At the PBE+D3 level, Ag₂SrSi₂ (I4/mmm) (+3% isotropic strain within the (001) plane) shows a density of states N(E) averaged over approximately EF ± 0.2 eV of 0.319 states/eV per atom and an average in-plane stress (tensile positive) of 2.906 GPa. According to LDA, InAgAu₃ (P3m1) (+1% isotropic strain within the (0001) plane) has a density of states N(E) averaged over approximately EF ± 0.2 eV of 0.316 states/eV per atom, a strain energy of 2.184 meV per atom and an average in-plane stress (tensile positive) of 1.863 GPa.